First-principles data

[revTPSS] (100)-oriented barium zinc oxysulfide surface [#63], 5.9 Å thick film: VBM depth below vacuum = 4.6 eV
[PBE+D3(BJ)] Ti2Pt3Se10 [P-3m1]: cell parameter a = 3.676 Å, cell length c = 26.36 Å
[GGA-PBEsol] β-nickel monoaluminide, lead at the aluminum position (Pb_Al), site fraction 1/16: cell parameter a = 2.890 Å, average bond length at the dopant site (8 nearest neighbors) = 2.600 Å, relative change in volume per atom = 2.845 %
[PET-MAD-S 1.6 (machine-learned potential)] Ag-Al compound AgAl5 [#12], (100) surface plane, 14.1 Å thick film: surface energy per unit area = 1.0 J m-2
[HSE06@PBE] (0001)-oriented corundum-type indium sesquioxide surface, 4.9 Å thick film: VBM depth below vacuum = 6.8 eV; vs measured: In2O3 (Ia-3): ionisation energy = 8.15 eV
[HSE] (110)-oriented cadmium(II) oxide surface [#216], 14.6 Å thick film: EA = 5.2 eV
[GFN1-xTB (tight binding)] WNbS2Se2 [#187], antimony at the tungsten position (Sb_W), doped with 11.1% antimony: density of states within about 0.4 eV of the Fermi energy = 0.568 states/eV per atom
[GGA-PBE] HfTi3Si2Ge2 [Pm], Ta substituting for Ti (site 3 of 3), 16.7% Ta: cell parameter a = 5.168 Å, cell parameter along the b axis = 3.700 Å, cell length c = 7.270 Å, average bond length at the dopant site (7 nearest neighbors) = 2.739 Å, relative change in volume per atom = 0.104 %
[GGA-PBE] Fe3Sn [P63/mmc], (0001) surface, 4.3 Å film (remark: doubtful: it includes the strain energy of another functional's geometry): surface energy per unit area = 1.3 J m-2
[r²SCAN] Pt3PdGeSi3 [#6] (remark: doubtful: it includes the strain energy of another functional's geometry): mixing enthalpy with respect to Pm Pt4GeSi3 and Pm Pd4GeSi3 = -3.818 meV/atom
[AM05] lanthanum manganese silicide LaMnSi [#129], (100) surface plane, 8.0 Å thick film (remark: doubtful: it includes the strain energy of another functional's geometry): surface energy per unit area = 1.4 J m-2
[PET-OMat-S (machine-learned potential)] Cd4Te3S [#215]: ΘD (elastic) = 162.3 K
[optB88-vdW] Ag3Sb [Pmmn]: calculated E_gap = 0.0 eV; vs measured: Ag3Sb (phase not stated): band gap = 0 eV (metallic, no gap)
[GGA-PBE] (111)-oriented fcc copper surface, 8.3 Å thick film: electron work function = 4.7 eV; vs measured: work function = 4.86 eV (single crystal, (111) face, photoelectric)
[LDA] BiTaS4 [P-6m2]: density of states within about 0.4 eV of the Fermi energy = 0.648 states/eV per atom
[optB88-vdW] Cd2HgSeTe2 [P3m1], (11-20) surface, 9.0 Å film: VBM depth below vacuum = 5.5 eV